DFT results

1. hexagonal Ca₃NAs (P6₃/mmc): PBEsol calculated bandgap energy 0.53 eV